Ni3FeSi2 (space group Amm2, No. 38) | PET-OMat-S (machine-learned potential) | shear modulus (Hill average) 60.15 GPa | Young's modulus (Hill average) 162.0 GPa | highest zone-centre vibration of the computed cell 383.9 cm⁻¹